α-Al2O3 (space group R-3c), Hg on Al's site, charge 0, spin 1/2, about C1 symmetry, nucleus: Hg with 6 O at 2.05 to 2.31 Å, part of the defect, 2.2 Å from the atom with the most spin; r2SCAN on HSE06 geometries (remark: the isotropic part lacks core polarization); ¹⁹⁹Hg isotropic hyperfine coupling constant A_iso: -1052 MHz; anisotropic ¹⁹⁹Hg hyperfine constant b (A∥ = a + 2b): 137 MHz